Simulation summary

HSE06 predicts that TiNb₃O₆ (titanium niobium oxide) in R-3 has a V/N of 13 Å3/atom.

perturbation theory (r2SCAN) gives Rb2LiSb in P63/mmc (temperature: 600, bands: hse06, carriers: holes, doping: 19) an ion-clamped dielectric constant passed to AMSET of 5.8.